Formula	System	Theory	Remark	Activation energy from the adsorbed state [eV]	E$_{TS}$ (relative to separated reactants) [eV]	Reverse barrier [eV]	Effective barrier (largest energy rise from an earlier to a later state along the pathway) [eV]
amorphous SiO2 with 4.1 F per nm²	etch step (*O)2SiF2 + CF2(g) → (*O)SiF2-CF2-*O (CF2 inserting into the Si-O back bond; once the site has reacted with 1 HF), at a site with one Si that starts bonded to F at 1.56, F at 1.57, O at 1.60 and O at 1.60 Å, whose 1.60 Å bond breaks, 1.45 nm² cell	HSE06-D3(BJ)//r2SCAN+rVV10 with a ωB97M-V cluster correction	r2SCAN+rVV10 missed its lab check on barriers; one patch of a glass that a learned potential made; one site of one small amorphous model; the surface is metastable, as it has a lower form	0.82	0.59	1.19	0.82